{"compound": "GaPt₂Mg", "space_group": "I4/mmm, #139", "method": "PET-OMat-S (machine-learned potential)", "lowest zone-centre optic mode frequency (negative when imaginary) [cm^-1]": 61.99}
{"compound": "Cu₂RhBa", "space_group": "R3m, #160", "method": "GGA-PBEsol", "lowest zone-centre optic mode frequency (negative when imaginary) [cm^-1]": 41.66, "phonon-induced electrical resistivity parallel to the basal plane at 300 K [uOhm cm]": 9.611, "300 K lattice-scattering resistivity along c [uOhm cm]": 51.84, "e-ph coupling constant": 0.211, "electronic MFP λ_e (T = 300 K) [nm]": 12.23}
{"compound": "stannite SnHgCu₂Se₄", "space_group": "I-42m, #121", "method": "SevenNet-l3i5+D3(BJ) (machine-learned potential)", "lowest zone-centre optic mode frequency (negative when imaginary) [cm^-1]": 28.38}
{"compound": "As₂OSeS", "space_group": "P1, #1", "method": "r2SCAN+D3(BJ)", "lowest zone-centre optic mode frequency (negative when imaginary) [cm^-1]": 44.84}
{"compound": "RhSrKH₆", "space_group": "F-43m, #216", "system": "(110) in-plane biaxial strain of +3%", "method": "r²SCAN", "lowest zone-centre optic mode frequency (negative when imaginary) [cm^-1]": 104.5, "average ε_∞": 3.332, "n_avg (long-wavelength limit, mean over directions)": 1.825}
{"compound": "NbAg₃S₄", "space_group": "P-43m, #215", "method": "PET-OMat-S+D3(BJ) (machine-learned potential)", "lowest zone-centre optic mode frequency (negative when imaginary) [cm^-1]": 45.36, "direction-averaged lattice contribution to the thermal conductivity at 300 K [W m-1 K-1]": 1.697, "isotropic average of the lattice thermal conductivity tensor at 300 K in the absence of isotopic disorder [W m-1 K-1]": 1.701}
{"compound": "PdNa₂F₆", "space_group": "P-3m1, #164", "system": "at 5 gigapascals", "method": "r²SCAN", "lowest zone-centre optic mode frequency (negative when imaginary) [cm^-1]": -130.8, "average ε_∞": 2.670, "n_avg (long-wavelength limit, mean over directions)": 1.634, "signed birefringence (n_ε − n_ω)": -0.120}
{"compound": "Sb₄GaNAs₄", "space_group": "I-4, #82", "method": "rev-vdW-DF2", "lowest zone-centre optic mode frequency (negative when imaginary) [cm^-1]": 60.45}
{"compound": "MgZn₂BaSi₂O₈", "space_group": "P-3, #147", "method": "CAM-B3LYP", "lowest zone-centre optic mode frequency (negative when imaginary) [cm^-1]": 113.2}
{"compound": "Al₂AuAgO₄", "space_group": "P-6m2, #187", "method": "PET-OMat-S (machine-learned potential)", "lowest zone-centre optic mode frequency (negative when imaginary) [cm^-1]": 59.12, "direction-averaged lattice contribution to the thermal conductivity at 300 K [W m-1 K-1]": 31.00, "κ_L perpendicular to c at 300 K [W m-1 K-1]": 34.39, "lattice thermal conductivity parallel to c (300 K) [W m-1 K-1]": 24.23, "isotropic average of the lattice thermal conductivity tensor at 300 K in the absence of isotopic disorder [W m-1 K-1]": 31.21}
{"compound": "HfTlS₂Cl", "space_group": "P2₁/m, #11", "method": "GGA-PBEsol", "lowest zone-centre optic mode frequency (negative when imaginary) [cm^-1]": 26.64}
{"compound": "Ni2BiPO7", "space_group": "Cm", "system": "on the lattice of Ni2VPO7", "method": "HSE", "lowest zone-centre optic mode frequency (negative when imaginary) [cm^-1]": 65.45}
{"compound": "δ-Ni₃Nb", "method": "GGA-PBEsol", "lowest zone-centre optic mode frequency (negative when imaginary) [cm^-1]": 144.8}
{"compound": "ordered Mg₀.₇₅Zn₀.₂₅Se", "space_group": "R-3m, #166", "method": "GGA-PBEsol", "lowest zone-centre optic mode frequency (negative when imaginary) [cm^-1]": 52.19}
{"compound": "GaRhS", "space_group": "Pmn2₁, #31", "method": "r²SCAN", "lowest zone-centre optic mode frequency (negative when imaginary) [cm^-1]": 86.48}
{"compound": "Al₄In₂N₃As₃", "space_group": "P3m1, #156", "method": "GGA-PBEsol", "lowest zone-centre optic mode frequency (negative when imaginary) [cm^-1]": 39.19}
{"compound": "zinc oxide (ZnO)", "space_group": "I4/m, #87", "expt.": "ZnO (P63mc): electronic permittivity = 3.73; ZnO (wurtzite, P63mc): refractive index = 2 (300 K)", "method": "r²SCAN", "lowest zone-centre optic mode frequency (negative when imaginary) [cm^-1]": 71.17, "average ε_∞": 3.697, "n_avg (long-wavelength limit, mean over directions)": 1.923}
{"compound": "BaO", "space_group": "P42/mnm", "method": "GGA-PBEsol", "lowest zone-centre optic mode frequency (negative when imaginary) [cm^-1]": 29.32}
{"compound": "TaNi5", "space_group": "Cmmm", "system": "on the lattice of VNi5", "method": "MACE-MPA-0 (machine-learned potential)", "lowest zone-centre optic mode frequency (negative when imaginary) [cm^-1]": 143.7}
{"compound": "Ti₃ZrC₂S₂", "space_group": "P3m1, #156", "method": "GGA-PBEsol", "lowest zone-centre optic mode frequency (negative when imaginary) [cm^-1]": 137.8, "phonon-induced electrical resistivity parallel to the basal plane at 300 K [uOhm cm]": 13.62, "300 K lattice-scattering resistivity along c [uOhm cm]": 20.71, "e-ph coupling constant": 0.107, "electronic MFP λ_e (T = 300 K) [nm]": 21.20}
{"compound": "Ti2ZrNi4Sb4", "space_group": "I-42m", "method": "GGA-PBEsol", "lowest zone-centre optic mode frequency (negative when imaginary) [cm^-1]": 102.4}
{"compound": "TiMgCu₂S₂Se₂", "space_group": "Fmm2, #42", "method": "r²SCAN", "lowest zone-centre optic mode frequency (negative when imaginary) [cm^-1]": 59.33}
{"compound": "Co₂ZrP₂", "space_group": "P-3m1, #164", "system": "at 4.5 gigapascals", "method": "HSE", "lowest zone-centre optic mode frequency (negative when imaginary) [cm^-1]": 188.7}
{"compound": "Sr5ZnO6", "space_group": "C2/m", "method": "r²SCAN", "lowest zone-centre optic mode frequency (negative when imaginary) [cm^-1]": -114.7, "average ε_∞": 3.757, "n_avg (long-wavelength limit, mean over directions)": 1.938}
{"compound": "Ta₄Ti", "space_group": "R-3m, #166", "system": "(0001) in-plane biaxial strain of -3.6%", "method": "HSE", "lowest zone-centre optic mode frequency (negative when imaginary) [cm^-1]": 76.40}
{"compound": "Al4BAs3Sb2", "space_group": "R3m", "system": "at 2 GPa", "method": "PET-OMat-S (machine-learned potential)", "lowest zone-centre optic mode frequency (negative when imaginary) [cm^-1]": 34.47}
{"compound": "NiCoGeSi₃", "space_group": "R3m, #160", "system": "[0001] axis strained uniaxially by -0.8%", "method": "r²SCAN", "lowest zone-centre optic mode frequency (negative when imaginary) [cm^-1]": 101.7}
{"compound": "Zn₄Cd₃Se₇", "space_group": "R3m, #160", "method": "HSE", "lowest zone-centre optic mode frequency (negative when imaginary) [cm^-1]": 22.63}
{"compound": "CrV₃Hf₂", "space_group": "R-3m, #166", "method": "MACE-MPA-0 (machine-learned potential)", "remark": "doubtful: it relaxed to a cell whose proportions differ from the given one's by over 8%", "lowest zone-centre optic mode frequency (negative when imaginary) [cm^-1]": 112.7}
{"compound": "PbVO₂", "space_group": "R-3m, #166", "system": "[11-20] axis strained uniaxially by +2%", "method": "r²SCAN", "remark": "doubtful: the cells may be in different spin or electronic states, so their differences needn't come from the stated change", "lowest zone-centre optic mode frequency (negative when imaginary) [cm^-1]": -487.9}
{"compound": "Ga₂Zn₂O₅", "space_group": "R3m, #160", "system": "(10-10) in-plane biaxial strain of -1.5%", "method": "HSE", "lowest zone-centre optic mode frequency (negative when imaginary) [cm^-1]": 63.96}
{"compound": "Zn₃HgSSe₃", "space_group": "Cm, #8", "method": "GGA-PBEsol", "lowest zone-centre optic mode frequency (negative when imaginary) [cm^-1]": 28.41}